Computed values

Formula	Theory	Remark	Layer 1 addition energy per atom, relative to the equilibrium bulk metal (negative: wets) [eV]	ΔE per atom for adding monolayer 2 from unstrained bulk metal [eV]	ΔE per atom for adding monolayer 3 from unstrained bulk metal [eV]	Δγ for the first monolayer, bulk-metal reference [J m⁻²]	Energy released per atom on forming the first monolayer from free gas-phase atoms (positive if exothermic) [eV]	Energy per atom to bury the first monolayer beneath the top substrate layer [eV]
epitaxial Ta strained to the in-plane lattice of Ru(0001)	r2SCAN+rVV10	this method missed its lab check on wetting	0.26	0.33	0.48	0.65	8.05	-0.16